Computed values

1. otherwise H-terminated (111) face of diamond, reaction PH2* → PH* + H* (decomposition of an adsorbed fragment; the group's H moves to a surface C atom that is two bonds from its site) at two neighbouring top atoms (C-PH2 and bare C), 0.88 nm² cell: r²SCAN+rVV10 (remark: not checked against measurements) reaction energy -0.77 eV
2. amorphous indium-zinc oxide (2:1 In:Zn), In atom (bonded to 6 O; 2.48 Å from the defect) at interstitial H (charge -1; as a hydroxyl; nearest metals In at 2.5 Å, Zn at 2.5 Å, In at 2.6 Å, In at 2.7 Å and In at 3.0 Å): LAK on r²SCAN geometries (remark: such values missed their lab check, which had only other elements; a learned potential made the glass; it may ionize in a larger cell; metals trap two of the electrons, and in HSE06 such forms are almost never as stable as charge +1) quadrupole coupling C_Q of ¹¹⁵In 221 MHz
3. amorphous InGaZnO4 of low density (5.24 g/cm³), O atom (neighbours Zn at 1.90 Å (which has 4 O), Ga at 1.92 Å (4 O), Zn at 2.02 Å (4 O), Zn at 2.04 Å (4 O)), defect-free, quenched sample 7, 1 eV broadening, energy scale calibrated to ZnO's measured peak: r²SCAN with half a core hole (remark: not checked against measurements; a learned potential made the glass) peak cross-section of the O K-edge absorption (the only peak) 1.39 Mb
4. AlBrCl2 adsorbed on the ZrAl3(110) surface, D0₂₃ structure, Al-terminated: rev-vdW-DF2 zero-point energy change on adsorption 0.01 eV, net Bader charge on the adsorbate -1.23 e, work function change on adsorption (one adsorbate per 1.47 nm²) 0.51 eV, highest harmonic wavenumber of the adsorbate 362 cm-1
5. O diffusion along the coincidence interface of Ir(111) with N-terminated wurtzite AlN(000-1), matched at 4:3 surface cells, rotated by 30°, AlN strained by 1% and 1%: DFT-PBEsol (remark: the same calculation in r2SCAN missed its lab check; an idealized interface; metastable, as the host can rebuild around the defect) segregation energy from its most stable site in bulk Ir (negative if bound) -2.23 eV
6. 4H-SiC(0001):OH (all top Si atoms singly terminated), Si atom (in SiH3; bonded to 3 H, and to O of the surface) of the adsorbed product of the step O-H* + SiH3(NiPr2) → O-SiH3* + HNiPr2, coverage 1.02 per nm²: r²SCAN ΔSCF on r²SCAN+rVV10 geometries (remark: not checked against measurements; an idealized termination; the product may have lower forms) core-level Si 2p3/2 binding-energy shift (relative to Si bonded to 3 H and N in gaseous SiH3(NiPr2)) -0.11 eV, initial-state part of the Si 2p3/2 shift (relative to Si bonded to 3 H and N in gaseous SiH3(NiPr2)) 0.83 eV, final-state (screening) part of the Si 2p3/2 shift (relative to Si bonded to 3 H and N in gaseous SiH3(NiPr2)) -0.94 eV
7. (CH3)2NNH2* dissociation to CH3N(CH2)NH2* + H* on CO/Mo(110) with 10.7 CO species/nm², 1.12 nm² cell: r²SCAN+rVV10//rev-vdW-DF2 (remark: the same calculation in rev-vdW-DF2 missed its lab check on clean surfaces' barriers; the barrier may be too high, as the path starts above the reactants' lowest state; further bonds break past the saddle) activation barrier from the adsorbed reactant 1.36 eV, energy of the transition state less that on the clean surface, both relative to the gas 1.26 eV
8. single Au adatom at a type-A step edge (square microfacet) of Ti(0001): r²SCAN+rVV10 (remark: this method missed its lab check on barriers) hopping barrier on the upper terrace 0.088 eV, hopping barrier along the step's foot 0.291 eV, barrier for descending the step by a hop, from its upper edge 0.528 eV, Ehrlich-Schwoebel barrier by a hop (descent saddle less terrace saddle) 0.484 eV, barrier for descending the step by exchange, from its upper edge 0.230 eV, Ehrlich-Schwoebel barrier by exchange (descent saddle less terrace saddle) 0.186 eV
9. ordered Ga0.875Al0.125As (space group F-43m, No. 216), gallium-site beryllium, an ordered alloy, on the 4a site with 4 As neighbours at a mean 2.46 Å: DFT-HSE06 distance from the Be atom to its nearest neighbour, As (charge -1) 2.28 Å, displacement of the Be atom from the lattice site (charge -1) 0.03 Å
10. Sc in place of one Rh atom in the top plane of the stepped Rh(211) surface: rev-vdW-DF2 (remark: this method missed its lab check on pure metals) substitution energy (Sc taken from solid Sc, Rh returned to solid Rh) -2.86 eV, segregation energy (from the like site 4.5 Å deep, negative if this site is favored) -0.97 eV
11. zinc-blende GaAs (space group F-43m), As on Ga's site next to Be on Ga's site, charge -1, atom: Be with 4 As at 2.29 Å, part of the defect: DFT-r2SCAN Bader charge of Be (ground state) 1.54 e
12. one Ir interstitial in hydrogenated amorphous silicon carbide, a-SiC:H, at 42% H, charge 0, mean over cells: DFT-r2SCAN (remark: not checked against measurements; the glass is a bond-switching model; a lower path may be missing; charge or spin leaves the guest in some cells) barrier to migrate 10 Å from its lowest site 4.00 eV